DFT results

DFT-r2SCAN gives Cs2BaV2O7 (R-3m) a shortest V–O distance of 1.69 Å, a shortest Ba–O distance of 2.64 Å and a shortest Cs–O distance of 3.31 Å. DFT-r2SCAN gives BaPd3Sb (Imma) a magnitude of CQ(Sb) of 141 MHz and a highest-frequency Sb NQR line of 42.0 MHz.